DFT results

When Ta₃HfC₄ [Pmmm] is calculated with PET-MAD-S 1.6 (machine-learned potential), the Hill-averaged shear modulus GH is 144.0 GPa, the Hill-averaged Young's modulus is 362.1 GPa, the polycrystalline Poisson's ratio ν (Hill average) is 0.258, the vL (polycrystal) is 5.607 km s⁻¹, the speed of sound (shear waves, polycrystal) is 3.204 km s⁻¹ and the elastic Debye temperature θD is 471.2 K.
When CrNi₂Pd [P4/mmm] is calculated with MACE-MPA-0 (machine-learned potential), the Hill-averaged shear modulus GH is 96.62 GPa, the Hill-averaged Young's modulus is 243.7 GPa, the stiffness matrix element C11 is 267.6 GPa, the stiffness matrix element C12 is 124.7 GPa, the stiffness matrix element C13 is 126.5 GPa and the stiffness matrix element C33 is 241.7 GPa.
We ran SevenNet-l3i5 (machine-learned potential) on Al4SnO8 [C2/m] and found that its Hill-averaged shear modulus GH is 81.73 GPa, its Hill-averaged Young's modulus is 209.1 GPa, its highest zone-center phonon frequency of the computed cell is 826.1 1/cm, its polycrystalline Poisson's ratio ν (Hill average) is 0.279, its vL (polycrystal) is 8.009 km s⁻¹ and its speed of sound (shear waves, polycrystal) is 4.434 km s⁻¹.
We ran PBEsol on Cu₂TlAlSe₄ [I4̄2m] and found that its Hill-averaged shear modulus GH is 22.87 GPa, its Hill-averaged Young's modulus is 61.26 GPa, its stiffness matrix element C11 is 81.98 GPa, its stiffness matrix element C12 is 53.45 GPa, its stiffness matrix element C13 is 54.95 GPa and its stiffness matrix element C33 is 81.40 GPa.